Simulation summary

Calculations on the (100) surface of VRuN (space group I-4m2) (8.1 Å film) with GGA-PBE yield a surface energy of 1.45 J/m2.
Calculations on the (100) surface of GdFe2Ge2 (space group I4/mmm) (6.0 Å film) with GGA-PBEsol yield a surface energy of 1.99 J/m2.
Calculations on the (010) surface plane of In2Te2S (space group #8) (film thickness 6.4 Å) with DFT-LDA (remark: doubtful: it includes the strain energy of another functional's geometry) yield a surface energy of 0.43 J/m2.
With PET-OMat-S (machine-learned potential), we obtain for the (100) surface plane of ordered Ga0.5Al0.5As (space group #31) (film thickness 8.1 Å) a surface energy of 0.56 J/m2.
Calculations on the (11-20) surface of YGa2 (space group P6/mmm) (10.6 Å film) with GGA-PBEsol (remark: doubtful: it includes the strain energy of another functional's geometry) yield a surface energy of 1.48 J/m2.
Calculations on the (100) surface plane of ordered PtGe0.5Si0.5 (space group #51) (film thickness 9.8 Å) with PET-OMat-S (machine-learned potential) yield a surface energy of 0.50 J/m2.
Calculations on the (100) surface of CeRh2P2 (space group P4/nmm) (8.2 Å film) with MACE-MPA-0 (machine-learned potential) yield a surface energy of 1.05 J/m2.
Calculations on the (001) surface of MoPt2 (space group Immm) (12.4 Å film) with PET-OMAD-S (machine-learned potential) yield a surface energy of 2.42 J/m2.
With DFT-LDA, we obtain for the (11-20) surface plane of TiCu (space group #187) (film thickness 4.0 Å) (remark: doubtful: it includes the strain energy of another functional's geometry) a surface energy of 2.18 J/m2.
With GGA-PBEsol, we obtain for the (110) surface of HfS2 (space group I-42d) (7.8 Å film) (remark: doubtful: it includes the strain energy of another functional's geometry) a surface energy of -0.12 J/m2.
With r²SCAN+D3(BJ), we obtain for the (100) surface plane of Cd3SeS2 (space group #44) (film thickness 4.2 Å) (remark: doubtful: it includes the strain energy of another functional's geometry) a surface energy of 0.47 J/m2.
With r²SCAN+D3(BJ)-ATM, we obtain for the (10-10) surface plane of NaBaP (space group #189) (film thickness 6.8 Å) a surface energy of 0.75 J/m2.
With GGA-PBEsol, we obtain for the (100) surface plane of Ga3PBi2 (space group #44) (film thickness 4.2 Å) a surface energy of 0.39 J/m2.
Calculations on the (100) surface plane of Cu3In2AlO6 (space group #12) (film thickness 7.1 Å) with DFT-LDA (remark: doubtful: it includes the strain energy of another functional's geometry) yield a surface energy of 2.11 J/m2.
Calculations on the (11-20) surface plane of 2H delafossite copper(I) gallium oxide (film thickness 7.6 Å) with GGA-PBE yield a surface energy of 0.90 J/m2.
Calculations on the (001) surface of C49 TiSi2 (space group Cmcm) (5.4 Å film) with GGA-PBE yield a surface energy of 1.70 J/m2.
Calculations on the (010) surface of Sb4SeTe5 (space group Cm) (6.3 Å film) with PBE+D3(BJ) (remark: doubtful: it includes the strain energy of another functional's geometry) yield a surface energy of 0.59 J/m2.
Experimentally, Ag (Fm-3m) has a mean surface energy of 1.1 J/m² (at the melting point). Calculations on the (110) surface plane of 3C-metallic silver (film thickness 7.2 Å) with GGA-PBEsol yield a surface energy of 1.19 J/m2.
Calculations on the (010) surface plane of SnGe2Te3 (space group #8) (film thickness 6.5 Å) with PET-OMAD-S (machine-learned potential) yield a surface energy of 0.49 J/m2.
Calculations on the (11-20) surface plane of In2NP (space group #156) (film thickness 7.8 Å) with WC yield a surface energy of 0.51 J/m2.
Calculations on the (110) surface plane of chalcopyrite magnesium silicon nitride (film thickness 9.8 Å) with DFT-LDA (remark: doubtful: it includes the strain energy of another functional's geometry) yield a surface energy of 2.45 J/m2.
With optB88-vdW, we obtain for the (010) surface of C54 TiGe2 (space group Fddd) (10.7 Å film) (remark: doubtful: it includes the strain energy of another functional's geometry) a surface energy of 1.27 J/m2.
With r2SCAN meta-GGA, we obtain for the (001) surface plane of fcc iridium (film thickness 15.3 Å) a surface energy of 3.09 J/m2.
Calculations on the (100) surface of CaMnO3 (space group Pnma) (8.0 Å film) with MACE-MPA-0 (machine-learned potential) (remark: not the ground state) yield a surface energy of 0.94 J/m2.